RbKFe2Se4 in C2, Sb substituting for Se (5-fold site), 1 in 16
functional: mTASK
total spin moment per cell: 1 μ_B
maximum local spin moment: 3.732 μ_B

La6CO5 in C2/m, neutral O vacancy (site 3 of 3), 36-atom cell, from the pure elements
functional: HSE
remark: doubtful: it includes the strain energy of another functional's geometry
defect formation enthalpy ΔHf: 6.35 eV

AlB2-type B2Zr(10-11), 6.5 Å film
functional: r²SCAN
average nearest-neighbor distance ⟨dNN⟩: 2.001 angstrom
distance between the top and bottom atomic planes of the slab: 4.756 angstrom
shortest nearest-neighbor distance: 1.760 angstrom

triclinic Ba2O6SSi2Zn in No. 1, close pair
functional: HSE
a-axis lattice constant: 6.900 angstrom
lattice constant b: 7.085 angstrom
unit cell dimension c: 9.001 angstrom
closest separation of the S atom pair: 3.248 angstrom

orthorhombic AsInO4 in No. 63, In-site Sn, 1 in 8
functional: HSE
substitution energy E_sub: 1.71 eV

tetragonal Nb2Te in No. 129, neutral antisite Nb on the Te sublattice, 24-atom cell, Te-rich
functional: DFT-LDA
remark: doubtful: it includes the strain energy of another functional's geometry
defect formation enthalpy ΔHf: 3.09 eV

tetragonal CoNi4Sc5(110) in No. 123, 8.8 Å film
functional: GGA-PBEsol
theoretical band gap: 0.00 eV

B2 PtAl in Pm-3m
functional: GGA-PBEsol
k at 193 nm: 1.712

CrPdAgAu in Pmmm
functional: optB86b-vdW
theoretical band gap: 0.00 eV

InNbO3, neutral Nb monovacancy in a sheet, 30-atom cell
functional: r²SCAN
remark: doubtful: differences from other cells or methods may come from unequal k-meshes, smearings or other settings
maximum local spin moment: 0.160 μ_B

rhombohedral Cd5PbSe6 in No. 146, Se-site S (site 2 of 4), 1 in 24
functional: r²SCAN
a-axis lattice constant: 7.703 angstrom
unit cell dimension c: 21.16 angstrom
average of the 4 shortest interatomic distances from the doping site: 2.611 angstrom
relative variation of the volume per atom: -0.514 %

trigonal GaIn5Se5Te in No. 156, neutral antisite Ga on the In sublattice (site 4 of 5), 36-atom cell, from the pure elements
functional: r2SCAN+rVV10
remark: doubtful: it includes the strain energy of another functional's geometry
defect formation enthalpy ΔHf: 0.09 eV

monoclinic CdS7Zn6 in No. 5, neutral S monovacancy (site 1 of 4), 28-atom cell, from the pure elements
functional: HSE
remark: doubtful: it includes the strain energy of another functional's geometry
defect formation enthalpy ΔHf: 3.35 eV

ZrRhAs in F-43m
functional: PET-OMat-S (machine-learned potential)
formation enthalpy: -1.01 eV per atom

HfTiMn4 in F-43m, V substituting for Ti, 1 in 4
functional: PET-OMat-S (machine-learned potential)
substitution energy E_sub: 0.67 eV

orthorhombic Au2Mg3Zn2(100) in No. 65, 10.1 Å film
functional: HSE
remark: doubtful: it includes the strain energy of another functional's geometry
surface energy: 1.01 J/m²